Computed values

Compound; Space group; System; experiment; Method; Remark; Result
SnMn₂Ge; I4mm; -; -; r²SCAN; -; "length of lattice vector a 2.876 angstrom; c-axis lattice parameter 14.41 angstrom; ρ_calc 8.396 g/cm³; average nearest-neighbour interatomic distance 2.510 angstrom; minimum first-shell coordination distance d_min of Mn 2.453 angstrom; largest Mn–ligand distance in the first coordination shell 2.876 angstrom"
Sn₄Se₃Te; Cmmm; +1.2% biaxial strain in the (010) plane; -; r²SCAN; -; "length of lattice vector a 8.739 angstrom; b lattice parameter 12.20 angstrom; c-axis lattice parameter 4.370 angstrom; ρ_calc 5.984 g/cm³; average nearest-neighbour interatomic distance 3.027 angstrom; minimum first-shell coordination distance d_min of Se 2.980 angstrom"
chalcopyrite zinc tin phosphide; I4̄2d; -; a = 5.65, c = 11.3 Å (chalcopyrite, 298 K), density = 4.53 g/cm³ (chalcopyrite, from lattice constants); HSE; -; "length of lattice vector a 5.666 angstrom; c-axis lattice parameter 11.34 angstrom; ρ_calc 4.490 g/cm³; average nearest-neighbour interatomic distance 2.427 angstrom; minimum first-shell coordination distance d_min of P 2.398 angstrom; largest P–ligand distance in the first coordination shell 2.512 angstrom"
Al₂GaN₂As; P3m1; -; -; r²SCAN; -; "length of lattice vector a 3.372 angstrom; c-axis lattice parameter 16.95 angstrom; ρ_calc 4.510 g/cm³; average nearest-neighbour interatomic distance 2.010 angstrom; minimum first-shell coordination distance d_min of N 1.898 angstrom; largest N–ligand distance in the first coordination shell 2.000 angstrom"
FeNi2B; Pnma; +0.5% biaxial strain in the (001) plane; -; GGA-PBEsol; -; "length of lattice vector a 5.255 angstrom; b lattice parameter 6.605 angstrom; c-axis lattice parameter 4.303 angstrom; ρ_calc 8.184 g/cm³; average nearest-neighbour interatomic distance 2.026 angstrom; minimum first-shell coordination distance d_min of Ni 2.014 angstrom"
SnCd₄S₅; I4/mmm; -; -; r²SCAN; -; "length of lattice vector a 3.923 angstrom; c-axis lattice parameter 27.51 angstrom; ρ_calc 5.717 g/cm³; average nearest-neighbour interatomic distance 2.712 angstrom"
V₃Si₄C₇; R3m; at 7.5 GPa; -; r²SCAN; -; "length of lattice vector a 3.066 angstrom; c-axis lattice parameter 53.96 angstrom; ρ_calc 3.960 g/cm³; average nearest-neighbour interatomic distance 1.880 angstrom; ⟨d_NN⟩ (V site, 4-fold coordination) 1.928 angstrom"
nitrogen (N); Immm; -; -; HSE06+D3; doubtful: two programs disagree under rev-vdW-DF2; "length of lattice vector a 3.643 angstrom; c-axis lattice parameter 5.006 angstrom"